First-principles data

When an In atom (bonded to 5 O; 2.60 Å from the defect) at interstitial H (charge +1; as a hydroxyl; nearest metals Ga at 2.5 Å, In at 2.6 Å, Ga at 2.6 Å, Ga at 2.7 Å and In at 2.8 Å) in a-InGaO (In:Ga = 1:1) is calculated with HSE06 on r2SCAN geometries (remark: such values missed their lab check, which had only other elements; a learned potential made the glass; includes a lasting rearrangement of the glass), the ¹¹⁵In nuclear quadrupole coupling constant (C_Q) is -156 MHz.
We ran r²SCAN on an In atom (bonded to 5 O at 2.00 to 2.33 Å) in amorphous In2O3 (defect-free, quenched sample 5) (remark: such values missed their lab check, which had only other elements; a learned potential made the glass) and found that its ¹¹⁵In nuclear quadrupole coupling constant (C_Q) is -242 MHz and its quadrupolar asymmetry parameter ηQ is 0.39.
When an In atom (bonded to 6 O at 2.11 to 2.23 Å) in amorphous In-Ga-Zn oxide (In:Ga:Zn = 2:1:1) (defect-free, quenched sample 8) is calculated with r²SCAN (remark: such values missed their lab check, which had only other elements; a learned potential made the glass; the sign means little, as η is near 1), the ¹¹⁵In nuclear quadrupole coupling constant (C_Q) is -149 MHz and the quadrupolar asymmetry parameter ηQ is 0.94.
We ran LAK on r2SCAN geometries on an In atom (bonded to 6 O; 3.81 Å from the defect) at interstitial H (charge -1; as H on metal; nearest metals Zn at 1.6 Å, In at 2.0 Å, Zn at 2.7 Å, Zn at 2.8 Å and Zn at 3.1 Å) in amorphous phase of In-Ga-Zn-O with 4:2:3 cation stoichiometry (remark: such values missed their lab check, which had only other elements; a learned potential made the glass; usually not the lowest form at this charge; includes a lasting rearrangement of the glass) and found that its ¹¹⁵In nuclear quadrupole coupling constant (C_Q) is 115 MHz.
We ran LAK on r2SCAN geometries on an In atom (bonded to 5 O; 2.83 Å from the defect) at an O vacancy (charge +2; the missing O was bonded to 3 In; nearest metals In at 2.4 Å, In at 2.6 Å, In at 2.8 Å, In at 2.8 Å and Ga at 2.9 Å) in a-InGaO (In:Ga = 3:1) (remark: such values missed their lab check, which had only other elements; a learned potential made the glass) and found that its ¹¹⁵In nuclear quadrupole coupling constant (C_Q) is 188 MHz.
We ran HSE06 on r2SCAN geometries on an In atom (bonded to 5 O; 2.97 Å from the defect) at an O vacancy (charge +2; the missing O was bonded to 4 In; nearest metals In at 2.2 Å, In at 2.2 Å, In at 2.4 Å, In at 2.4 Å and In at 3.0 Å) in a-InZnO (In:Zn = 5:1) (remark: such values missed their lab check, which had only other elements; a learned potential made the glass) and found that its ¹¹⁵In nuclear quadrupole coupling constant (C_Q) is 183 MHz.
When an In atom (with a share of the trapped electrons; neighbours O at 2.13, 2.18, 2.26 and 2.29 Å; nearest metal In at 3.02 Å; 2.2 Å from the defect) at an O vacancy holding one H (charge -1; as H on metal; the missing O was bonded to 3 In and 1 Zn; nearest metals In at 2.2 Å, In at 2.2 Å, Zn at 2.3 Å, In at 2.3 Å and In at 3.1 Å) in a-InZnO (In:Zn = 1:2) is calculated with HSE06 on r2SCAN geometries (remark: such values missed their lab check, which had only other elements; a learned potential made the glass; it may ionize in a larger cell; metals trap two of the electrons, and in HSE06 such forms are almost never as stable as charge +1), the ¹¹⁵In nuclear quadrupole coupling constant (C_Q) is -170 MHz and the quadrupolar asymmetry parameter ηQ is 0.62.
We ran HSE06 on r2SCAN geometries on an In atom (bonded to 5 O; 2.68 Å from the defect) at interstitial H (charge -1; as a hydroxyl; nearest metals Zn at 2.4 Å, Ga at 2.6 Å, In at 2.7 Å, In at 2.8 Å and Ga at 3.0 Å) in amorphous phase of In-Ga-Zn-O with 2:3:1 cation stoichiometry (remark: such values missed their lab check, which had only other elements; a learned potential made the glass; it may ionize in a larger cell; metals trap two of the electrons, and in HSE06 such forms are almost never as stable as charge +1) and found that its ¹¹⁵In nuclear quadrupole coupling constant (C_Q) is -199 MHz.